Computed values

Calculations on Ir<sub>i</sub> in α-alumina (space group R-3c, #167) (lowest-energy configuration for each charge state) with DD-r2SCAN (remark: not checked against measurements) yield a relaxation volume (charge +2, Fermi level at the valence band top) of 18.4 Å³ and a relaxation volume (charge +2, Fermi level at the conduction band bottom) of 34.5 Å³. Calculations on the Zn<sub>Ga</sub>-Ti<sub>Ga</sub> associate in monoclinic gallium oxide (lowest-energy configuration for each charge state) with hybrid DFT (HSE06) (remark: not checked against measurements) yield a relaxation volume (charge +1, Fermi level at the valence band top) of 5.2 Å³ and a relaxation volume (charge +1, Fermi level at the conduction band bottom) of 12.6 Å³. With DD-r2SCAN, we obtain for the C<sub>Si</sub>-B<sub>Si</sub> associate in 4H-silicon carbide (lowest-energy configuration for each charge state) (remark: the pair may not be bound; not checked against measurements) a relaxation volume (charge -1, Fermi level at the valence band top) of -15.6 Å³, a relaxation volume (charge -1, Fermi level at the conduction band bottom) of -16.1 Å³, a slope of the formation energy with tensile biaxial strain in the (001) plane (charge -1, Fermi level at the valence band top) of 458 meV/%, a slope of the formation energy with tensile strain under uniaxial stress along [100] (charge -1, Fermi level at the valence band top, minimum over orientations) of 181 meV/% and a slope of the formation energy with tensile strain under uniaxial stress along [100] (charge -1, Fermi level at the valence band top, maximum over orientations) of 185 meV/%. With DFT-PBEsol, we obtain for Mo<sub>i</sub> in gallium nitride (GaN) (lowest-energy structure on the migration pathway) (remark: a rival form or path lies close; not checked against measurements) a relaxation volume (charge +2, Fermi level at the valence band top) of 18.5 Å³ and a relaxation volume (charge +2, Fermi level at the conduction band bottom) of 29.7 Å³. Calculations on the Sr<sub>Zr</sub>-F<sub>O</sub> associate in monoclinic zirconia (lowest-energy configuration for each charge state) with DFT (r2SCAN) (remark: not checked against measurements) yield a relaxation volume (charge -1, Fermi level at the valence band top) of 13.6 Å³, a relaxation volume (charge -1, Fermi level at the conduction band bottom) of 13.4 Å³, a slope of the formation energy with tensile biaxial strain in the (001) plane (charge -1, Fermi level at the valence band top) of -224 meV/% and a slope of the formation energy with tensile strain under uniaxial stress along [100] (charge -1, Fermi level at the valence band top) of -112 meV/%. With DFT (r2SCAN), we obtain for F on O's site next to Y on Hf's site in HfO2 (space group Pca21) (in its lowest form at each charge) (remark: not checked against measurements) a relaxation volume (charge -2, Fermi level at the valence band top) of 11.4 Å³, a relaxation volume (charge -2, Fermi level at the conduction band bottom) of 7.8 Å³, a slope of the formation energy with tensile biaxial strain in the (001) plane (charge -2, Fermi level at the valence band top) of -113 meV/% and a slope of the formation energy with tensile strain under uniaxial stress along [100] (charge -2, Fermi level at the valence band top) of -1 meV/%. Calculations on the Si<sub>Hf</sub>-Si<sub>Hf</sub> associate in zircon-type hafnium silicate (lowest-energy configuration for each charge state) with HSEsol (remark: not checked against measurements) yield a relaxation volume (charge 0) of -11.5 Å³, a slope of the formation energy with tensile biaxial strain in the (001) plane (charge 0) of 145 meV/%, a slope of the formation energy with tensile strain under uniaxial stress along [100] (charge 0, minimum over orientations) of -102 meV/% and a slope of the formation energy with tensile strain under uniaxial stress along [100] (charge 0, maximum over orientations) of 239 meV/%. Calculations on the V<sub>Ge</sub>-As<sub>Ge</sub> associate in germanium (Ge) (lowest-energy configuration for each charge state) with DD-r2SCAN yield a relaxation volume (charge 0) of -15.8 Å³, a slope of the formation energy with tensile biaxial strain in the (001) plane (charge 0, minimum over orientations) of 63 meV/%, a slope of the formation energy with tensile biaxial strain in the (001) plane (charge 0, maximum over orientations) of 158 meV/%, a slope of the formation energy with tensile strain under uniaxial stress along [110] (charge 0, minimum over orientations) of -2 meV/% and a slope of the formation energy with tensile strain under uniaxial stress along [110] (charge 0, maximum over orientations) of 156 meV/%. With DFT-PBEsol, we obtain for N<sub>i</sub> in gallium arsenide (GaAs) (lowest-energy structure on the migration pathway) (remark: the same calculation in r2SCAN missed its lab check) a relaxation volume (charge -1, Fermi level at the valence band top) of 9.9 Å³ and a relaxation volume (charge -1, Fermi level at the conduction band bottom) of -7.3 Å³. Calculations on Cd<sub>Ga</sub> in gallium phosphide (GaP) (lowest-energy configuration for each charge state) with DD-r2SCAN (remark: not checked against measurements) yield a relaxation volume (charge -1, Fermi level at the valence band top) of 8.8 Å³, a relaxation volume (charge -1, Fermi level at the conduction band bottom) of 11.7 Å³, a slope of the formation energy with tensile biaxial strain in the (001) plane (charge -1, Fermi level at the valence band top) of -57 meV/% and a slope of the formation energy with tensile strain under uniaxial stress along [110] (charge -1, Fermi level at the valence band top) of -28 meV/%. Calculations on the V<sub>O</sub>-La<sub>Zr</sub> associate in ordered Hf<sub>0.5</sub>Zr<sub>0.5</sub>O<sub>2</sub> (space group Pc, #7) (atomically ordered alloy, global-minimum geometry for each charge state q) with DD-r2SCAN (remark: not checked against measurements) yield a relaxation volume (charge 0) of 8.2 Å³. With DFT (r2SCAN), we obtain for Be<sub>i</sub> in rutile germanium dioxide (lowest-energy structure on the migration pathway) (remark: not checked against measurements) a relaxation volume (charge +2, Fermi level at the valence band top) of 7.3 Å³ and a relaxation volume (charge +2, Fermi level at the conduction band bottom) of 23.8 Å³.